First-principles data

Task: estimate the r2SCAN result for a Li₇Sn₂(010) slab (Cmmm) (terminated by Sn over Li).
Answer: γ_surf 0.70 J m-2

Q: What does r2SCAN give for a Mg₂CoRh₅B₂(100) slab (P4/mbm) (terminated by Rh over Mg)?
A: The γ_surf is 2.22 J m-2.

Task: estimate the r2SCAN+U result for the (110) surface of Rb2KFeF6 (Fm-3m) (ending in 2 F over Rb2KFeF2).
Answer: γ_surf 0.37 J m-2

Task: estimate the r2SCAN+U result for the (001) surface of CoFeO(PO4) (Pnma) (ending in 2 O over Fe).
Answer: γ_surf 0.79 J m-2